DFT results

Crystal	Symmetry	System	Functional	Remark	Result
V2LaRbO7	Amm2	-	DFT (r2SCAN)	-	volume 13.4 Å³ per atom
V3AsN	Cmcm	-	DFT-PBEsol	-	density 6.94 g/cm³; states at Fermi level 0.92 per eV per atom
ZnRh2O4	Fd-3m	interstitial H	the study of a defect (r2SCAN, against HSE06's band edges)	-	defect's formation energy in mid-gap, under the growth that favours it 2.00 eV; formation energy of interstitial H⁺ at the valence-band top 0.34 eV
La2GdAcO6	Pm	interstitial O	DFT (r2SCAN)	-	binding energy of one added O atom 0.18 eV; volume that one added O atom takes up 12.0 Å³; change of the cell's net moment with one O atom added 0.00 μB
AuIr3Ti2	P4/nmm	-	DFT (r2SCAN)	-	energy of formation -0.58 eV per atom
FeBrCl	Pmm2	-	r2SCAN+rVV10	-	net moment 0.00 μB per atom
Ni3Sc2	Immm	-	DFT (r2SCAN)	-	net moment 0.00 μB per atom
Al6TbCaH	Amm2	NM calculation	DFT (r2SCAN)	4f levels left out	calculated band gap 0.00 eV
Au film deposited at 0.02 ML/s on the Pd(100) substrate held at 300 K	-	-	VASP (PBE)	-	terrace barrier 0.601 eV; descent barrier 0.497 eV; log10 of the islands per cm² 12.80; seed left bare at 1 ML 3.91 %; atoms swapped into the seed 0.0 %
WAlO4	C2/m	(20-1) facet	DFT (r2SCAN)	-	ionization potential 5.73 eV
NiNb3Si3	Immm	-	DFT (r2SCAN)	-	volume 14.9 Å³ per atom
Sn3Te4	R-3m	-	r2SCAN+rVV10	-	energy of formation -0.25 eV per atom